Computed values

Q: What does DFT (r2SCAN) give for Ge1 In2 O7 Si1 (#8) (remark: doubtful: it includes the strain energy of another functional's geometry)?
A: The formation enthalpy is -2.19 eV atom⁻¹.

Q: What does r2SCAN0+D4 give for Cd3 S2 Se1 (#156)?
A: The calculated energy band gap is 2.45 eV.